First-principles data

At the r2SCAN+rVV10 level, a single H2 molecule on freestanding monolayer h-BN with a pore formed by removing one N atom and its three neighbors and replacing the 6 edge atoms with O (at the transition state for passing through) shows a pore expansion, average in-plane shift of the nearest O atoms away from the guest of 0.01 Å and a pore expansion, average in-plane shift of the nearest B atoms away from the guest of 0.01 Å.